We ran r2SCAN on a Zn atom (bonded to 4 O at 1.93 to 2.04 Å) in reduced-density amorphous InGaZnO4 (ρ = 5.24 g cm⁻³) (sample 2, generated by quenching, no defect introduced) (remark: such values missed their lab check; a learned potential made the glass) and found that its nuclear quadrupole coupling constant C_Q of ⁶⁷Zn is 16.8 MHz and its EFG asymmetry parameter η is 0.07.